Q: What does MACE-MPA-0+D3(BJ) (machine-learned potential) give for orthorhombic KRbZnSe2 [Ima2, no. 46]?
A: The bulk modulus is 25 GPa.

Q: What does G0W0+BSE give for trigonal CsScCdCl6 [P312, no. 149]?
A: The electron–hole binding energy of the lowest direct excitonic state is 1.800 eV, the EX (lowest bright state) is 5.460 eV and the refractive index at 589 nm including excitonic effects is 1.662.

Task: estimate the vdW-DF2 result for Ir2NiCoAl4 [Cmmm].
Answer: V/N 13.5 Å^3/atom

Task: estimate the PET-OMat-S (machine-learned potential) result for rhombohedral NaRuF6 [R-3, no. 148] ((0001) plane strained biaxially by -1%) (remark: doubtful: it relaxed to a cell whose proportions differ from the given one's by over 8%).
Answer: V/N 16.8 Å^3/atom

Task: estimate the r²SCAN result for orthorhombic CuMg3Zn2 [Amm2, no. 38].
Answer: electronic DOS in a window of about ±0.4 eV centered on the Fermi energy 0.299 states/eV per atom and highest zone-center phonon frequency of the computed cell 316.6 1/cm

Task: estimate the HSE06 result for rhombohedral CsClF6 [R-3, no. 148] ((0001) plane strained biaxially by +0.8%).
Answer: calculated direct band gap 4.596 eV

Task: estimate the HSE06 result for orthorhombic BaCaBi2O4I2 [Amm2, no. 38] ((001) plane strained biaxially by +3%).
Answer: calculated direct band gap 3.982 eV

Q: What does GGA-PBEsol give for orthorhombic ordered In0.75Ga0.25Te [Cmcm, no. 63]?
A: The V/N is 29.7 Å^3/atom.

Task: estimate the GGA-PBEsol result for monoclinic ordered Sn0.5Ge0.5 [C2/m, no. 12] (at p = 4 GPa).
Answer: softest optical mode frequency at q = 0 (negative if unstable) 33.32 1/cm

Task: estimate the GGA-PBEsol result for rhombohedral Ta2CoNi3 [R-3m, no. 166].
Answer: bulk modulus 257 GPa

Task: estimate the SevenNet-l3i5+D3(BJ) (machine-learned potential) result for orthorhombic SiGe3S4Se4 [Imm2, no. 44] (remark: doubtful: it relaxed to a cell whose proportions differ from the given one's by over 8%).
Answer: formation energy per atom -0.37 eV atom⁻¹

Q: What does r²SCAN give for tetragonal Nb5Ru [P4/mmm, no. 123] (ε = +1.6% along [100], all other strain components zero) (remark: without LO-TO splitting)?
A: The top zone-centre optical mode is 243 1/cm.